According to PBE0-D3(BJ)//ωB97X-D3(BJ), the BHCl2···Al(CH3)2Cl product complex formed by gas-phase ligand exchange between BCl3 and AlH(CH3)2 (singlet) (remark: not checked against measurements) has a ΔH_298 with respect to the isolated reactants of -153.1 kJ/mol.